| compound | symmetry | method | remark | mixing energy relative to HfTiPd2Cu2Al2 and ZrTiPd2Cu2Al2 in the P-4m2 structure [meV per atom] |
|---|---|---|---|---|
| HfZrTi2Pd4Cu4Al4 | I-42m | LAK | doubtful: it includes the strain energy of another functional's geometry | 0.108 |